CoNi₃Si₈ (cobalt nickel silicide) in Fmmm, neutral Co-on-Si antisite defect, supercell of 24 atoms by r2SCAN meta-GGA -> DOS within ~0.4 eV of EF 0.257 states/eV per atom, spin polarisation in the vicinity of the Fermi level -14.35 %, total magnetic moment per cell 2.227 μB, largest atomic spin magnetic moment 1.763 μB
intermetallic VFe₄Ga₃ in I4/mmm by r2SCAN meta-GGA (remark: doubtful: it relaxed to a cell whose proportions differ from the given one's by over 8%) -> DOS within ~0.4 eV of EF 0.700 states/eV per atom, spin polarisation in the vicinity of the Fermi level -49.21 %, largest atomic spin magnetic moment 2.450 μB
V3Pd4 in P6/mmm, neutral Pd vacancy (14-fold site), 28-atom cell by r2SCAN meta-GGA -> DOS within ~0.4 eV of EF 0.932 states/eV per atom
La₂RuAgC (lanthanum ruthenium silver carbide) in P4/mmm, neutral native La interstitial, supercell of 30 atoms by SCAN+rVV10 -> DOS within ~0.4 eV of EF 0.567 states/eV per atom
In2AlGa3N2As4 in P1 by DFT (PBEsol) -> DOS within ~0.4 eV of EF 0.092 states/eV per atom, formation energy referenced to the Cm phases of InAl₂NAs₂ and InGa₂NAs₂ 8.892 meV atom⁻¹
copper germanium sulphide (Cu₂GeS₃) in Imm2, Au replacing Ge, on 1 of 5 sublattice sites by r2SCAN+rVV10 -> DOS within ~0.4 eV of EF 0.316 states/eV per atom
C15 TiCo₂ in Fd3̄m, Cr replacing Co, x_Cr = 6.25% by DFT-LDA -> DOS within ~0.4 eV of EF 1.381 states/eV per atom
intermetallic Ru₅PdGa₅Pb in P1, two widely spaced dopants by r2SCAN+SOC -> DOS within ~0.4 eV of EF 0.470 states/eV per atom
intermetallic Y₂ZnAl in Amm2, neutral native Y interstitial, supercell of 24 atoms by HSE06 hybrid DFT -> DOS within ~0.4 eV of EF 0.644 states/eV per atom
La2SbTe3 in P4/nmm by r2SCAN meta-GGA -> DOS within ~0.4 eV of EF 0.172 states/eV per atom
Sr3Au4Al2 in C2/m by r2SCAN meta-GGA -> DOS within ~0.4 eV of EF 0.517 states/eV per atom
Ga₄N₃As in Pm by DFT (PBEsol) -> DOS within ~0.4 eV of EF 0.057 states/eV per atom
Zr₅CoSb₃ (zirconium cobalt antimonide) in P6₃/mcm by HSE06 hybrid DFT -> DOS within ~0.4 eV of EF 0.530 states/eV per atom
intermetallic Pd₄Ag₅ in I4/mmm, Cd replacing Ag (next to 6 Ag and 6 Pd), on 1 of 15 sublattice sites by r2SCAN meta-GGA (remark: doubtful) -> DOS within ~0.4 eV of EF 0.403 states/eV per atom
HfTa₅C₆ (hafnium tantalum carbide) in C2/m, Sn replacing Ta (site 3 of 3), on 1 of 15 sublattice sites by OFR2 (remark: doubtful) -> DOS within ~0.4 eV of EF 0.270 states/eV per atom
intermetallic Ru₃FeGa₂ in P4/mmm, Ni replacing Fe, on 1 of 4 sublattice sites by r2SCAN meta-GGA -> DOS within ~0.4 eV of EF 0.812 states/eV per atom, spin polarisation in the vicinity of the Fermi level 8.27 %, total magnetic moment per cell 3.939 μB, largest atomic spin magnetic moment 3.047 μB